DFT results

formula  system  functional  remark  result
shorted FeCAP made of (001)-oriented Pca21 ZrO2 and (111)-oriented, titanium-terminated TiN electrodes  8 cation planes thick, rock-salt TiN strained to fit the film, abrupt single-domain model, polarization counted from cubic fluorite, with 1/2 F added for each outermost cation at its top interface, polarized toward the top interface, at the interface that the polarization points toward  r2SCAN+rVV10  not checked against measurements  height of the first electrode layer above the film's outermost cations 2.70 Å; out-of-plane buckling of the electrode's atomic layer adjacent to the film 0.16 Å; total Bader charge in the interface-side half of the electrode slab 6.07 e/nm²; average Bader charge of the film's outermost F atoms -0.82 e; average Bader charge of the film's outermost O atoms -1.37 e; largest outward offset of the film's F from its terminal cation layer 0.71 Å
zero-bias (short-circuit) capacitor with Ru(0001) contacts on both faces of a P42/nmc HfO2(100) layer  8 cation planes thick, clamped to the polar phase's lattice, pseudocubic indices, fourfold axis in the plane along the polar phase's long axis, hcp Ru strained to fit the film, abrupt single-domain model, at the wider of its two interfaces  r2SCAN+rVV10  not checked against measurements; the electrode is strained by up to 6.4%; the film's middle turned polar; the film reconstructed here  height of the first electrode layer above the film's outermost cations 2.91 Å; out-of-plane buckling of the electrode's atomic layer adjacent to the film 0.82 Å; total Bader charge in the interface-side half of the electrode slab 1.65 e/nm²; average Bader charge of the film's outermost O atoms -1.18 e; largest outward offset of the film's O from its terminal cation layer 1.48 Å
MFM capacitor at 0 V (ferroelectric: tetragonal P4mm BaTiO3 (001), both electrodes: Pt (001))  17 cation planes thick, ending in BaO, fcc Pt strained to fit the film, abrupt single-domain model, with Pb in place of all the outermost cations at its top interface, polarized toward the top interface, at the interface that the polarization points away from  r2SCAN+rVV10  not checked against measurements  height of the first electrode layer above the film's outermost cations 2.65 Å; out-of-plane buckling of the electrode's atomic layer adjacent to the film 0.47 Å; total Bader charge in the interface-side half of the electrode slab -0.10 e/nm²; average Bader charge of the film's outermost O atoms -1.18 e; largest outward offset of the film's O from its terminal cation layer 0.30 Å
polar Pca2_1 Hf0.5Zr0.5O2(001) slab between the (110) faces of two molybdenum electrodes shorted together  8 cation planes thick, ordered alloy, bcc Mo strained to fit the film, abrupt single-domain model, polarization counted from cubic fluorite, with Mg in place of all the outermost cations and 1 O removed for each outermost cation at its top interface, polarized toward the top interface, at the interface that the polarization points away from  r2SCAN+rVV10  not checked against measurements; the film became distorted at an interface  height of the first electrode layer above the film's outermost cations 2.81 Å; out-of-plane buckling of the electrode's atomic layer adjacent to the film 0.27 Å; total Bader charge in the interface-side half of the electrode slab 3.26 e/nm²; average Bader charge of the film's outermost O atoms -1.24 e; largest outward offset of the film's O from its terminal cation layer 1.49 Å
a shorted capacitor of tetragonal (P4mm) PbTiO3 (001) on SrO-ended SrRuO3(001) and under Au(001)  17 cation planes thick, ending in TiO2, cubic perovskite SrRuO3 and fcc Au strained to fit the film, abrupt single-domain model, polarized away from the top interface, at the interface that the polarization points toward  r2SCAN+rVV10  not checked against measurements; the top electrode is strained by up to 5.7%  height of the first electrode layer above the film's outermost cations 1.93 Å; out-of-plane buckling of the electrode's atomic layer adjacent to the film 0.25 Å; total Bader charge in the interface-side half of the electrode slab -0.08 e/nm²; average Bader charge of the film's outermost O atoms -1.29 e; largest outward offset of the film's O from its terminal cation layer -0.17 Å
a shorted capacitor of tetragonal (P4mm) KNbO3 (001) between Pt(001) electrodes  16 cation planes thick, ending in NbO2 below and KO above, fcc Pt strained to fit the film, abrupt single-domain model, polarized toward the top interface, at the interface that the polarization points toward  r2SCAN+rVV10  not checked against measurements  height of the first electrode layer above the film's outermost cations 2.58 Å; out-of-plane buckling of the electrode's atomic layer adjacent to the film 0.43 Å; total Bader charge in the interface-side half of the electrode slab 0.21 e/nm²; average Bader charge of the film's outermost O atoms -1.09 e; largest outward offset of the film's O from its terminal cation layer 0.15 Å
Pt(111)/wz-AlN(0001)/Pt(111) heterostructure under short-circuit conditions  8 cation planes thick, fcc Pt strained to fit the film, abrupt single-domain model, with 2/3 N added for each outermost cation at its top interface, polarized away from the top interface, at the interface that the polarization points toward  r2SCAN+rVV10  not checked against measurements; an electrode reconstructed  height of the first electrode layer above the film's outermost cations 2.37 Å; out-of-plane buckling of the electrode's atomic layer adjacent to the film 0.12 Å; total Bader charge in the interface-side half of the electrode slab -6.85 e/nm²; average Bader charge of the film's outermost N atoms -2.35 e; largest outward offset of the film's N from its terminal cation layer -0.62 Å
short-circuited capacitor of wurtzite Al0.67Sc0.33N (0001) between a Pt(111) bottom electrode and a W(110) top electrode  8 cation planes thick, ordered alloy with zigzag chains of the rarer cation, fcc Pt and bcc W strained to fit the film, abrupt single-domain model, polarized toward the top interface, at the interface that the polarization points toward  r2SCAN+rVV10  not checked against measurements; an electrode reconstructed  height of the first electrode layer above the film's outermost cations 2.61 Å; out-of-plane buckling of the electrode's atomic layer adjacent to the film 0.40 Å; total Bader charge in the interface-side half of the electrode slab -3.66 e/nm²; average Bader charge of the film's outermost N atoms -2.21 e; largest outward offset of the film's N from its terminal cation layer -0.26 Å
(001)-oriented ferroelectric BaTiO3 film (P4mm) sandwiched between short-circuited VN(001) electrodes  16 cation planes thick, ending in TiO2 below and BaO above, rock-salt VN strained to fit the film, abrupt single-domain model, polarized toward the top interface, at the interface that the polarization points toward  r2SCAN+rVV10  not checked against measurements  height of the first electrode layer above the film's outermost cations 2.98 Å; out-of-plane buckling of the electrode's atomic layer adjacent to the film 0.43 Å; total Bader charge in the interface-side half of the electrode slab -0.30 e/nm²; average Bader charge of the film's outermost O atoms -1.24 e; largest outward offset of the film's O from its terminal cation layer -0.13 Å
MFM capacitor at 0 V (ferroelectric: tetragonal P4mm PbZr0.5Ti0.5O3 (001), both electrodes: V (001))  17 cation planes thick, ending in PbO, ordered alloy, bcc V strained to fit the film, single domain, at the interface that the polarization points toward  r2SCAN+rVV10  not checked against measurements; the electrode is strained by up to 5.3%; an interface reacted  height of the first electrode layer above the film's outermost cations 2.38 Å; out-of-plane buckling of the electrode's atomic layer adjacent to the film 0.70 Å; total Bader charge in the interface-side half of the electrode slab 2.07 e/nm²; average Bader charge of the film's outermost O atoms -1.25 e; largest outward offset of the film's O from its terminal cation layer -0.03 Å
shorted capacitor of polar (Pca21) Hf0.5Zr0.5O2 (001) on Ti-ended TiN(111) and under Nb-ended NbN(111)  8 cation planes thick, ordered alloy, rock-salt TiN and rock-salt NbN strained to fit the film, abrupt single-domain model, polarization counted from cubic fluorite, polarized away from the top interface, at the interface that the polarization points away from  r2SCAN+rVV10  not checked against measurements; an electrode reconstructed; the film became distorted at an interface  height of the first electrode layer above the film's outermost cations 2.82 Å; out-of-plane buckling of the electrode's atomic layer adjacent to the film 0.25 Å; total Bader charge in the interface-side half of the electrode slab 4.77 e/nm²; average Bader charge of the film's outermost O atoms -1.34 e; largest outward offset of the film's O from its terminal cation layer 1.60 Å
a shorted capacitor of wurtzite GaN (0001) between LaO-ended LaNiO3(001) electrodes  8 cation planes thick, cubic perovskite LaNiO3 strained to fit the film, single domain, at the interface that the polarization points away from  r2SCAN+rVV10  not checked against measurements; an electrode reconstructed; an interface reacted  height of the first electrode layer above the film's outermost cations 2.61 Å; out-of-plane buckling of the electrode's atomic layer adjacent to the film 2.66 Å; total Bader charge in the interface-side half of the electrode slab 1.24 e/nm²; average Bader charge of the film's outermost N atoms -1.38 e; largest outward offset of the film's N from its terminal cation layer 2.15 Å
Rh(111)/wz-Al0.86B0.14N(0001)/Rh(111) heterostructure under short-circuit conditions  8 cation layers, chemically ordered alloy with zigzag chains of the minority cation, face-centered cubic Rh strained to fit the film, sharp single-domain model, interface from which the polarization points away  r2SCAN+rVV10  not checked against measurements  height of the first electrode layer above the film's outermost cations 2.56 Å; out-of-plane buckling of the electrode's atomic layer adjacent to the film 0.24 Å; total Bader charge in the interface-side half of the electrode slab 2.01 e/nm²; average Bader charge of the film's outermost N atoms -2.01 e; largest outward offset of the film's N from its terminal cation layer 0.56 Å
a shorted capacitor of polar (Pca21) ZrO2 (001) on Ti-ended TiN(111) and under Mo(110)  8 cation planes thick, rock-salt TiN and bcc Mo strained to fit the film, abrupt single-domain model, polarization counted from cubic fluorite, polarized away from the top interface, at the interface that the polarization points toward  r2SCAN+rVV10  not checked against measurements; the film reconstructed here  height of the first electrode layer above the film's outermost cations 2.61 Å; out-of-plane buckling of the electrode's atomic layer adjacent to the film 0.28 Å; total Bader charge in the interface-side half of the electrode slab 5.66 e/nm²; average Bader charge of the film's outermost O atoms -1.42 e; largest outward offset of the film's O from its terminal cation layer 1.53 Å
shorted FeCAP made of (001)-oriented Pca21 Hf0.5Zr0.5O2 and (100)-oriented, oxygen-terminated RuO2 electrodes  8 cation planes thick, ordered alloy, rutile RuO2 strained to fit the film, abrupt single-domain model, polarization counted from cubic fluorite, with 1 O added for each outermost cation at its top interface, polarized toward the top interface, at the interface that the polarization points toward  r2SCAN+rVV10  not checked against measurements; the film reconstructed here  height of the first electrode layer above the film's outermost cations 2.38 Å; out-of-plane buckling of the electrode's atomic layer adjacent to the film 0.53 Å; total Bader charge in the interface-side half of the electrode slab 1.35 e/nm²; average Bader charge of the film's outermost O atoms -0.97 e; largest outward offset of the film's O from its terminal cation layer 1.90 Å
Mo(111)/wz-Al0.86B0.14N(0001)/Mo(111) heterostructure under short-circuit conditions  8 cation planes thick, ordered alloy with zigzag chains of the rarer cation, bcc Mo strained to fit the film, abrupt single-domain model, at the interface that the polarization points toward  r2SCAN+rVV10  not checked against measurements; the film reconstructed here  height of the first electrode layer above the film's outermost cations 2.02 Å; out-of-plane buckling of the electrode's atomic layer adjacent to the film 0.26 Å; total Bader charge in the interface-side half of the electrode slab -2.65 e/nm²; average Bader charge of the film's outermost N atoms -2.34 e; largest outward offset of the film's N from its terminal cation layer -0.13 Å